Simulation summary

## baddeleyite (ZrO2), Ge_Zr-La_Zr, charge -1
DFT (r2SCAN) results
remark: such values missed their lab check, which had only other elements
initial-state Zr 3d BE shift vs. pristine bulk (one atom at 3.0 Å from the defect center, lower-valued of 2 distinct environments there): -0.42 eV
initial-state Zr 3d core-level binding energy shift relative to the pristine crystal for an atom 3.0 Å from the defect center (higher value of 2 inequivalent site types at that distance): -0.20 eV
initial-state Zr 3d core-level shift ΔEB with respect to the perfect crystal for the atom at 4.6 Å from the defect centre: -0.36 eV